| formula | functional | remark | 0 K thermochemical limit for the reaction [eV] |
|---|---|---|---|
| Cl-atom loss on electron ionization of gaseous ZrCl3 (products: ZrCl2⁺ + Cl + 2 e⁻) | ωB97M-V//ωB97X-D3(BJ) | not checked against measurements | 12.47 |